Computed values

Fe2Ga3 (space group P-3m1) / LDA (VWN) / density of states within about 0.2 eV of the Fermi energy: 0.654 states/eV per atom / spin polarisation near the Fermi level: -52.59 % / maximum site-projected spin moment: 1.902 μ_B
LaRuNiP2 (space group I-4m2) / HSE06 / density of states within about 0.2 eV of the Fermi energy: 0.476 states/eV per atom / modulus of rigidity (Hill average): 53.56 GPa / isotropic Young's modulus in the Voigt–Reuss–Hill (VRH) scheme: 141.6 GPa / C11: 234.2 GPa / C12: 125.5 GPa / C13: 86.90 GPa
InSn (space group P4/mmm) / PBEsol / density of states within about 0.2 eV of the Fermi energy: 0.503 states/eV per atom / C11: 80.46 GPa / C12: 27.50 GPa / C13: 44.21 GPa / C33: 55.01 GPa / C44: 6.73 GPa
monoclinic PbSnGe3Si3 (space group Pm), +2% biaxial strain in (001), no Poisson relaxation / PBEsol / density of states within about 0.2 eV of the Fermi energy: 0.071 states/eV per atom / elastic strain energy: 8.777 meV atom⁻¹ / mean in-plane stress (negative in compression): 2.731 GPa